Simulation summary

Within WC, TaMnGe (P-62m, no. 189) is found to have a net spin moment of 0.2 Bohr magnetons per atom. Within AM05, Co3NiCu2 (Amm2, no. 38) is found to have a net spin moment of 0.9 Bohr magnetons per atom.